First-principles data

trigonal CrI₂ (chromium(II) iodide) (space group P3̄1c) by r2SCAN+rVV10 -> total magnetic moment per atom 1.33 μB per atom
tetragonal Au₂EuF₈ (space group I422) by r2SCAN meta-GGA -> maximum local magnetic moment 6.26 μ_B, saturation magnetization 0.47 T, absolute spin polarisation at the Fermi level 100 %, E(lowest non-FM order) − E(FM) 29 meV per magnetic atom
rhombohedral OsFe₃Y₂ (space group R3̄m) by GGA-PBE -> density ρ 8.93 g/cc, signed distance to the hull of all other phases (positive above) -18 meV per atom, E_coh 5.41 eV/atom, DOS at E_F 0.69 per eV per atom
Ta3VCo3 (space group P6/mmm) by r2SCAN meta-GGA -> formation energy per atom -0.13 eV/atom
tetragonal ZrNpCN (space group P4/nmm) by r2SCAN meta-GGA -> total magnetic moment per atom 0.00 μB per atom
monoclinic BaMn₂O₉P₂ (space group C2) by r2SCAN+U (remark: the magnetic order is undecided) -> maximum local magnetic moment 3.26 μ_B, saturation magnetization 0.50 T, E(lowest non-FM order) − E(FM) 0.0 meV per magnetic atom
LiAlO2 (space group P41212) by HSE06 hybrid DFT -> total magnetic moment per atom 0.00 μB per atom
monoclinic Sn₄RbCs₃ (space group Cc) by HSE06 hybrid DFT -> computed E_g 1.46 eV
orthorhombic NiMgF₄ (space group Cmmm) by r2SCAN+U -> density ρ 4.00 g/cc, signed distance to the hull of all other phases (positive above) 3 meV per atom
orthorhombic TlCsO₂ (space group Pbca) by HSE06 hybrid DFT -> computed direct band gap 2.00 eV
tetragonal Ir₂SrLi₂O₇ (space group I4/mmm) by r2SCAN meta-GGA (remark: the magnetic order is undecided) -> total magnetic moment per atom 0.33 μB per atom
hexagonal Na₂KP (space group P6₃/mmc) by HSE06 hybrid DFT -> computed direct band gap 0.82 eV
Cs3NiO2(O2)2 (space group P-1) by r2SCAN+U -> maximum local magnetic moment 0.80 μ_B, saturation magnetization 0.00 T, E(lowest non-FM order) − E(FM) -3 meV per magnetic atom
triclinic FeF₄ (iron tetrafluoride) (space group P1) by r2SCAN+U -> maximum local magnetic moment 3.94 μ_B, saturation magnetization 0.25 T, E(lowest non-FM order) − E(FM) -15 meV per magnetic atom
rhombohedral Ni₃LiO₆ (space group R3) by r2SCAN+U -> V/N 8.9 A^3/atom
monoclinic HfMgK₂S₄ (space group P2/m) by r2SCAN+rVV10 -> density ρ 3.77 g/cc, signed distance to the hull of all other phases (positive above) -4 meV per atom, E_coh 4.56 eV/atom
rhombohedral Mn₃ZnO₆ (space group R3) by r2SCAN+U -> formation energy per atom -1.90 eV/atom
LiBO2 (space group Pna21) by r2SCAN meta-GGA -> formation energy per atom -2.56 eV/atom [experiment: LiBO2 (P21/c): formation enthalpy = -1032.2 kJ/mol (298.15 K)]
Bi2CuO4Br (space group P4/mbm) by r2SCAN+rVV10 -> formation energy per atom -1.07 eV/atom
orthorhombic EuLiTe (space group Pnma) by GGA-PBE -> maximum local magnetic moment 7.11 μ_B, saturation magnetization 1.18 T, absolute spin polarisation at the Fermi level 98 %, E(lowest non-FM order) − E(FM) 55 meV per magnetic atom
monoclinic ReRuO₄ (space group P2/c) by r2SCAN meta-GGA -> V/N 10.3 A^3/atom
tetragonal Cs₂AgBiCl₆ (cesium silver bismuth chloride) (space group P4/mmm) by r2SCAN meta-GGA -> high-frequency dielectric constant ε_∞ (r2SCAN) 3.98
orthorhombic CoMnCr₄C₂ (space group Pmc2₁) by GGA-PBE -> density ρ 7.56 g/cc, E_coh 5.21 eV/atom, DOS at E_F 0.92 per eV per atom
hexagonal NbC (niobium monocarbide) (space group P6₃/mmc) by r2SCAN meta-GGA -> density ρ 7.57 g/cc, E_coh 7.58 eV/atom, DOS at E_F 0.23 per eV per atom [experiment: NbC (NaCl type, Fm-3m): cohesive energy = 8.25 eV per atom; NbC (face-centred cubic, Fm-3m): density = 7.8 g/cm³]
tetragonal FeCuSr₂O₆ (space group P4/mmm) by r2SCAN meta-GGA -> density ρ 5.82 g/cc, signed distance to the hull of all other phases (positive above) 50 meV per atom, DOS at E_F 0.30 per eV per atom
monoclinic Pb₃TeO₆ (space group C2/m) by r2SCAN meta-GGA -> computed E_g 2.48 eV
monoclinic AlLi₂NaF₆ (space group Pc), compare: mixture by PBEsol against the same mixture -> energy above the competing phase assemblage at the GGA-PBEsol level 29 meV per atom
orthorhombic AgTaO₃ (silver tantalate) (space group Pnma) by r2SCAN meta-GGA -> density ρ 9.24 g/cc, signed distance to the hull of all other phases (positive above) -1 meV per atom, E_coh 6.10 eV/atom [experiment: AgTaO3 (perovskite type): density = 9.244 g/cm³ (X-ray cell volume)]
Br (space group Immm) by r2SCAN+D3 -> density ρ 4.39 g/cc, signed distance to the hull of all other phases (positive above) 132 meV per atom, DOS at E_F 0.50 per eV per atom [experiment: Br2 (solid, Cmce): density = 4.073 g/cm³ (265.84 K)]
hexagonal BeNaAs (space group P6₃/mmc) by r2SCAN meta-GGA -> density ρ 3.17 g/cc, signed distance to the hull of all other phases (positive above) -126 meV per atom, E_coh 3.12 eV/atom [experiment: density = 3.16 g/cm³ (Ni2In type, directly measured density)]
hexagonal WTeSe (space group P6₃mc) by r2SCAN+D4 -> formation energy per atom -0.32 eV/atom
orthorhombic AlCmO₃ (space group Pnma) by r2SCAN meta-GGA -> maximum local magnetic moment 6.42 μ_B, saturation magnetization 0.00 T, E(lowest non-FM order) − E(FM) -13.6 meV per magnetic atom